First-principles data

Calculations on the S_{O}-Ge_{Si} associate in α-quartz SiO2 [P3221] (charge -1, spin 1/2, about C1 symmetry, nucleus: S with 1 Si at 2.03 Å and 1 Ge at 2.39 Å, part of the defect, 2.39 Å from the atom with the most spin) with DFT-HSE06 (remark: a lower, rearranged state exists) yield a C_Q(³³S) of 20.4 MHz, a η of 0.21, a net spin within the atom's Voronoi cell of 0.306 electrons, a s-projected spin magnetization within the atom's PAW sphere of 0.014 electrons, a p contribution to the site's PAW-sphere spin magnetisation of 0.194 electrons and an atomic d spin population ρ_d (PAW sphere) of 0.004 electrons. Calculations on S on Si's site next to Te on Si's site in diamond cubic Si [Fd-3m] (charge +1, spin 1/2, about Cs symmetry, nucleus: S with 3 Si at 2.29 to 2.31 Å, part of the defect, 2.31 Å from the atom with the most spin) with DD-PBE0 on HSE06 geometries (remark: probably depends on the cell's size; sensitive to the k-mesh) yield a C_Q(³³S) of 29.8 MHz and a net spin within the atom's Voronoi cell of 0.029 electrons. Calculations on the O_{i}-S_{C} associate in 4H-SiC (4H polytype, charge +1, spin 1/2, on the quasi-cubic site of C, about C1 symmetry, nucleus: S with 4 Si at 2.17 to 2.30 Å, part of the defect, 5.59 Å from the atom with the most spin) with r2SCAN on HSE06 geometries (remark: this charge is never the stable one) yield a C_Q(³³S) of 6.59 MHz and a net spin within the atom's Voronoi cell of 0.001 electrons.